According to DFT (PBEsol), CoAlO3 in R-3, #148 has a formation energy of -2.08 eV/atom. At the PET-OMat-S+D3(BJ) (machine-learned potential) level, AlIn3N4 in P-43m, #215 shows a transverse speed of sound in a polycrystal of 3.333 km/s and an elastic Debye temperature of 456.9 K. According to HSEsol, Cu2GaAlO4 (001) in Pnnm, #58 (7.3 Å thick layer) has an ionization potential of 5.67 eV. At the DFT (PBEsol) level, Al2PAs (11-20) in R3m, #160 (3.9 Å thick layer) shows a calculated band gap of 2.02 eV. At the MACE-MPA-0 (machine-learned potential) level, PtNiSi2 in Pmc2_1, #26 shows a volume of 13.7 Å³/atom. According to r2SCAN meta-GGA, a (001) film of NiFe (about 8 Å thick ({311} on the underlying cubic axes), with Ru for the outermost Fe) has a density of states within about 0.2 eV of the Fermi level of 0.865 states/eV per atom, a spin polarisation near the Fermi level of -30.62 % and a largest spin moment on one atom of 2.930 μB. At the PW91 level, the (11-20) surface of NiGe in R-3m (9.8 Å film) (remark: doubtful: it includes the strain energy of another functional's geometry) shows a surface energy of 0.62 J/m2. According to DFT (PBEsol), Cs2PbSnI6 in P4/mmm has a volume of 47.3 Å³/atom.